DFT results

Formula, Space group, Case, Theory, Remark, Result
gas-phase reaction Hf(NHMe)4 → Hf(NHMe)3 + NHMe, -, -, r²SCAN-D4//PBE0-D3(BJ), not checked against measurements, bond dissociation enthalpy (BDE) at 298 K 381.4 kJ mol⁻¹
Rh, Fm-3m, substitutional Zn on the Rh site at the (111) intrinsic stacking fault, RPBE on r²SCAN geometries, not checked against measurements, "E_seg at the site nearest the fault plane, negative for binding -0.138 eV"
Ru(0001) (clean surface), -, "(ethylcyclopentadienyl)(pyrrolyl)ruthenium adsorbed on a full inhibitor layer of aniline (bound by aniline → C6H6N* + ½ H2; 1.9 per nm²), 1.57 nm² periodic slab, gas held at 10 Pa", transition-state theory on optB88-vdW//r²SCAN+rVV10, "not checked against measurements; the inhibitors move aside, over an unknown barrier; with estimated vibrations", "lg θeq for molecular adsorption at 250 °C, with no reactions considered 0.0"
clean CaO(100) slab, -, "reaction Ca(acac)* + Hacac(g) → Ca(acac)2* + H* (on O) at a top Ca atom (originally bonded to 5 O), 1.37 nm² supercell", RPBE//r²SCAN+rVV10, not checked against measurements, reaction energy of ligand uptake -0.96 eV
"P–W pair (neutral atoms, isolated)", -, lowest unrestricted SCF solution located, scalar-relativistic r²SCAN, -, difference between the numbers of majority- and minority-spin electrons at 0.25 Å 1; difference between the numbers of majority- and minority-spin electrons at 0.3 Å 1; difference between the numbers of majority- and minority-spin electrons at 0.35 Å 1; difference between the numbers of majority- and minority-spin electrons at 0.4 Å 1; difference between the numbers of majority- and minority-spin electrons at 0.45 Å 1; difference between the numbers of majority- and minority-spin electrons at 0.5 Å 1
pristine NiAl (110) facet, -, "N atom (bonded to 2 C, and to Al of the surface) of intact adsorbed pyridine, surface coverage 1.08 nm⁻²", PBEsol ΔSCF on r²SCAN+rVV10 geometries, "its lab check passed, but had no case like this", "EB(N 1s) (EF = 0, calibrated to one experimental line) 399.41 eV"
β-Si3N4(0001) with 6.0 NH2 and 6.0 NH per nm², -, "reaction N-H* + ZnEt2 → N-ZnEt* + C2H6 (first ligand exchange), 1.50 nm² cell", ωB97M-V//r²SCAN+rVV10, r2SCAN+rVV10 missed its lab check on barriers, "Ea from the adsorbed state 1.46 eV; TS energy vs. separated reactants 0.70 eV; energy barrier of the reverse surface reaction, from adsorbed products 1.93 eV; overall energy barrier including desorption (largest rise from any state to a later one) 1.46 eV"
methylated a-SiO₂ (SiOCH model) with 2.8 Si-CH₃ and 1.4 OH per nm², -, "reaction O-[C3H9Si]* + Ru(EtCp)2 → O-Ru(EtCp)* + [C3H9Si]EtCp (Ru(EtCp)2 = bis(ethylcyclopentadienyl)ruthenium) at a full inhibitor layer of (dimethylamino)trimethylsilane (bound by SiMe3(NMe2) + H* → SiC3H9* + C2H7N; 0.7 per nm²), 1.45 nm² periodic slab, gas held at 10 Pa", transition-state theory on optB88-vdW//r²SCAN+rVV10, "not checked against measurements; a higher saddle may lie on the way; from a constrained structure, not a true saddle; one patch of a glass that a learned potential made; the slab may have a lower form; with estimated vibrations", "log10 of the net rate per site in s⁻¹ at 150 °C, ignoring competing reactions -35.7; log10 of the net rate per site in s⁻¹ at 250 °C, ignoring competing reactions -28.4; log10 of the net rate per site in s⁻¹ at 350 °C, ignoring competing reactions -23.7"
"oxygen interstitial impurity at the Σ75 asymmetric boundary in bcc tungsten ((3 -4 0)/(2 -11 10), 52.2° misorientation)", -, "MLFF-screened site, rank 83 out of 117 counting from the most stable, areal solute concentration 0.66 atoms/nm²", r²SCAN + Landauer transport, this method missed its lab check on pure metals' clean boundaries, "solute-induced increase in specific grain boundary resistance 0.041 fΩ m²; specific resistance 1.67 fΩ m²; electron reflection coefficient R (mean), (3 -4 0) side incidence 57.4 %; electron reflection coefficient R (mean), (2 -11 10) side incidence 57.8 %; Landauer conductance per unit area 0.3457 ×10¹⁵ S/m²"
gas-phase dissociative electron attachment e⁻ + Ru(EtCp)(dmpd) → Ru(dmpd) + EtCp⁻, -, "dmpd: 2,4-dimethylpentadienyl", B2GP-PLYP-D3(BJ)//ωB97X-D3(BJ), not checked against measurements, 0 K thermochemical limit for the reaction 4.07 eV
SiH2(NEt2)2 adsorbed on bare Co(0001), -, "not dissociated, surface concentration 0.68E14 cm-2", vdW-DF2, "at best metastable, as a reacted form is lower in r2SCAN+rVV10", shortest bond length between an Si atom of the adsorbate and an Co atom of the surface 2.33 Å
GaInO₄Zn, R3m, Mg at the Zn position, r2SCAN meta-GGA, -, magnesium Bader net charge at a total defect charge of 0 1.75 e
formation of Al(N(CH₃)₂)3F* and RuF₄* from Al(N(CH₃)₂)3* and RuF₅* on the Al termination of RuAl(100), -, -, rev-vdW-DF2, this method puts whole depositions too far uphill, "energy change of the surface reaction, each species adsorbed on its own -2.07 eV"
amorphous oxide of In and Ga in the atomic ratio 3:1, -, "In atom (with a share of the trapped electrons; neighbours O at 2.15, 2.15, 2.16, 2.30 and 2.44 Å; nearest metal In at 3.12 Å; 4.74 Å from the defect) at interstitial H (charge -1; as a hydroxyl; nearest metals In at 2.6 Å, In at 2.6 Å, In at 3.2 Å, Ga at 3.2 Å and In at 3.3 Å)", HSE06 ΔSCF on r²SCAN geometries, "not checked against measurements; a learned potential made the glass; it may ionize in a larger cell; metals trap two of the electrons, and in HSE06 such forms are almost never as stable as charge +1; without the cell's charged background, about 0.2 eV higher per unit of positive charge", ΔBE(In 3d) relative to the In mean in the defect-free film -0.48 eV
the gas-phase protolysis SnCl2 + N2H4 → Sn(NH2NH)Cl + HCl, -, -, r²SCAN-D4//ωB97X-D3(BJ), -, enthalpy of reaction at 298 K 71.7 kJ mol⁻¹
decomposition of surface-bound SiClN(CH₃)₂ to surface-bound N(CH₃)₂ and SiCl on silicon-terminated TaSi₂(10-12), -, -, optB88-vdW//rev-vdW-DF2, not checked against measurements, "energy change of the surface reaction, each species adsorbed on its own -0.20 eV"